At the DFT-PBEsol level, Ge substituting for In in Nb2Ir2In (P4/mbm) (1 in 6) shows a density of states within about 0.4 eV of the Fermi level of 0.515 states/eV per atom. At the r2SCAN+SOC level, a tin dopant on an antimony site (Sn_Sb) (site 2 of 3) in rhombohedral Ga4PSb3 (R3m) (1 of 12 replaced) shows a density of states within about 0.4 eV of the Fermi level of 0.114 states/eV per atom.